| crystal | symmetry | case | theory | remark | result |
|---|---|---|---|---|---|
| Bi1 F6 Sc1 | R-3 | - | r2SCAN meta-GGA | doubtful | computed minimum direct band gap 5.881 eV |
| TiRu2RhAl2 | Cmmm | - | DFT (PBEsol) | - | average volume per atom 13.5 Å³/atom |
| Fe1 Ru1 Sn1 Zr1 | F-43m | uniaxial strain ∥ [110]: +2.4% | DFT (PBEsol) | - | DOS within ~0.2 eV of EF 0.175 states/eV per atom; mean Fermi speed 2.017 10⁵ m/s; strain-induced change in total energy 7.157 meV atom⁻¹; stress along the uniaxial loading direction (positive for tension) 6.066 GPa |
| BaZnGa2Al | I-4m2 | -2% uniaxial strain along [001] | HSE03+SOC | - | average volume per atom 22.3 Å³/atom |
| In3Al2Sb2As3 | R3m | -1% uniaxial strain along [1-100] | r2SCAN meta-GGA | - | average volume per atom 28.7 Å³/atom |
| As4Se5 | P21/m | on the lattice of As4S5 | r2SCAN+D3(BJ) | - | lowest optical phonon frequency at Γ (imaginary shown as negative) 24.77 cm^-1 |
| Ag2 Ga1 In1 Te4 | I-42m | - | PET-OMat-S (machine-learned potential) | - | lowest optical phonon frequency at Γ (imaginary shown as negative) 33.89 cm^-1 |
| Ga1 Ni1 Ti1 | P-62m | - | MS-B86bl | - | computed band-gap energy 0.00 eV |